Calculated properties

Zr2NbCo2 [Immm], +1.2% (001) biaxial strain; DFT-r2SCAN; distance from cobalt to the furthest atom in its first coordination sphere: 2.514 Å; (001) out-of-plane strain: -1.156 %
CoPdNi4 [Cmmm], +1.5% (001) biaxial strain; DFT-r2SCAN; distance from cobalt to the furthest atom in its first coordination sphere: 2.597 Å; (001) out-of-plane strain: -0.892 %